{"compound": "α-cristobalite SiO2(101) with 4.9 single silanols per nm²", "system": "band of the Si-O stretch of O bonded to Mg and Si (the higher in wavenumber of 2 such; one mode per cell) at the reacting site before the step Mg-O-H* + HfCl4 → Mg-O-HfCl3* + HCl (earlier: MgCp2 binds at O-H and loses Cp as CpH, then H2O replaces the grafted group's Cp with OH, releasing CpH), 1.6 nm² cell", "method": "r2SCAN+rVV10", "remark": "other bonds also changed, which the equation doesn't show", "mean bond length ⟨r⟩ of the stretching bonds [Å]": 1.575, "axial component of the bond's Cartesian interatomic force constant [eV/Å²]": 35.7}